First-principles data

Compound, Space group, Functional, Result
Ca6BiO8, Fm-3m, r²SCAN, volumetric mass density 4.29 g/cm^3; E_hull (compound itself excluded from the hull) 51 meV per atom; E_coh per atom 5.27 eV/atom; density of states at the Fermi level 0.21 per eV per atom
MnCoSi4, P4/mmm, r²SCAN, volumetric mass density 5.04 g/cm^3; E_hull (compound itself excluded from the hull) 69 meV per atom; E_coh per atom 4.69 eV/atom; density of states at the Fermi level 0.19 per eV per atom
Mn3Au, "P63/mmc, no. 194", r²SCAN, volumetric mass density 9.62 g/cm^3; E_hull (compound itself excluded from the hull) 73 meV per atom; E_coh per atom 3.46 eV/atom; density of states at the Fermi level 0.48 per eV per atom
CaBi2SiO6, "P21/c, no. 14", r²SCAN+rVV10, volumetric mass density 6.81 g/cm^3; E_hull (compound itself excluded from the hull) 9 meV per atom; E_coh per atom 5.26 eV/atom
CsFeSe2, "Immm, no. 71", r²SCAN, volumetric mass density 4.36 g/cm^3; E_hull (compound itself excluded from the hull) -61 meV per atom; E_coh per atom 3.59 eV/atom
MnRhO2(SeO3), "Pc, no. 7", r²SCAN+U+rVV10, volumetric mass density 5.88 g/cm^3; E_hull (compound itself excluded from the hull) 77 meV per atom; density of states at the Fermi level 0.09 per eV per atom
YbGeN2, "I-42d, no. 122", r²SCAN+rVV10, volumetric mass density 8.74 g/cm^3; E_hull (compound itself excluded from the hull) 99 meV per atom; E_coh per atom 4.81 eV/atom
Bi2SnS5, C2/m, r²SCAN+rVV10, volumetric mass density 5.98 g/cm^3; E_hull (compound itself excluded from the hull) 17 meV per atom; E_coh per atom 3.46 eV/atom